Formula & Symmetry & Method & Result \\
\hline
intermetallic MnPtZn$_2$ & Fm-3m & r2SCAN & plasma frequency ω$_p$ 7.06 eV; RMS Fermi velocity 9.52 ×10⁵ m/s; bulk resistivity × electron mean free path 9.87 ×10⁻¹⁶ Ω m²; degree of transport spin polarisation 47 % \\
Mo4Fe2C & Fd-3m & r2SCAN + spin-orbit coupling & m$_{orb}$(Fe) for M ∥ a 0.064 Bohr magnetons \\
Sc$_2$ZrN$_3$ (scandium zirconium nitride) & P-3m1 & r2SCAN & elastic stiffness constant C$_{11}$ 463 GPa; elastic stiffness constant C$_{12}$ 111 GPa; elastic stiffness constant C$_{13}$ 114 GPa; elastic stiffness constant C$_{33}$ 456 GPa; elastic stiffness constant C$_{44}$ 173 GPa; elastic stiffness constant C$_{14}$ 1.5 GPa \\
intermetallic Nb$_6$NiRu & I4/mmm & r2SCAN & ρλ along the worst axis 14.6 ×10⁻¹⁶ Ω m² \\